DFT results

Within rev-vdW-DF2, TiCl adsorbed on Si-terminated C54-TiSi2(111) precovered with 8.8 Si per nm² (1.36 nm² cell) is found to have a d<sub>min</sub>(Ti–Si), adsorbate Ti to surface Si of 2.47 Å, a minimum Ti-Ti bond length between adsorbate and surface of 3.21 Å and an intra-adsorbate Ti–Cl bond length of 2.22 Å.